DFT results

When a zinc tantalate(100) slab [Imm2] (slab thickness = 5.6 Å) is calculated with HISS (remark: doubtful: it includes the strain energy of another functional's geometry), the specific surface energy is 0.89 J/m². We ran DFT-PBEsol on a GaNi2Mg(110) slab [P4/mmm] (slab thickness = 8.3 Å) and found that its workfunction is 4.28 eV. We ran OFR2 on the neutral Sr_Bi defect in Bi2Sc2Sr2S [I4/mmm] (35-atom supercell) and found that its electronic DOS in a window of about ±0.4 eV centered on the Fermi energy is 0.980 states/eV per atom. We ran DFT-HSE06 on the Cd_Zn defect in defect chalcopyrite zinc aluminum telluride (1 out of 5) and found that its lattice constant a is 6.071 Å, its cell length c is 11.88 Å, its average distance from the impurity site to the 4 nearest atoms is 2.826 Å and its relative variation of the volume per atom is 1.220 %. When PtY2As2 [P6_3mc] is calculated with OFR2, the electronic DOS in a window of about ±0.2 eV centered on the Fermi energy is 0.094 states/eV per atom. When an Ag2La4O(100) slab [I4/mmm] (slab thickness = 12.4 Å) is calculated with DFT-r2SCAN, the workfunction is 2.58 eV. When the (001) surface of ZrIr [Cmcm] (8.6 Å film) is calculated with r2SCAN+SOC, the electronic DOS in a window of about ±0.2 eV centered on the Fermi energy is 0.723 states/eV per atom. When the Sr_Ba defect in ZrBaAs2O8 [C2/m] (1 out of 4) is calculated with DFT-r2SCAN, the substitution energy E_sub is 0.30 eV. When AgYLaCa [P4mm] is calculated with DFT-HSE06, the electronic DOS in a window of about ±0.2 eV centered on the Fermi energy is 0.967 states/eV per atom. We ran MACE-MPA-0 (machine-learned potential) on Sn3SiSeO7 [C2] and found that its atomic volume is 14.6 Å³/atom. We ran DFT (LDA) on a Cr3Si4(110) slab [I4/mmm] (slab thickness = 4.3 Å) (remark: doubtful) and found that its workfunction is 4.51 eV. When the Ir_Pt defect (site 1 of 4) in AgPt9V2 [P4/mmm] (1 out of 18) is calculated with DFT-r2SCAN (remark: doubtful), the total spin moment ms of the cell is 4.198 Bohr magnetons. When a neutral Rh vacancy in RhCo2Pt [P4/mmm] (32-atom cell) is calculated with DFT-PBEsol, the electronic DOS in a window of about ±0.4 eV centered on the Fermi energy is 1.401 states/eV per atom, the near-EF spin polarization is -31.06 %, the total spin moment ms of the cell is 36.29 Bohr magnetons and the largest local magnetic moment (spin contribution) is 1.858 Bohr magnetons. We ran MS1 on GaLa3 [P6_3/mmc] and found that its electronic DOS in a window of about ±0.4 eV centered on the Fermi energy is 1.019 states/eV per atom. When an In3NiPt2La3(10-10) slab [P-62m] (slab thickness = 19.7 Å) is calculated with DFT (LDA), the electronic DOS in a window of about ±0.2 eV centered on the Fermi energy is 0.836 states/eV per atom. When the neutral V_Zr defect (site 1 of 3) in Zr10Si7 [P-31m] (Si-rich limit, 34-atom supercell) is calculated with r2SCAN+D3(BJ), the energy of formation is 1.96 eV.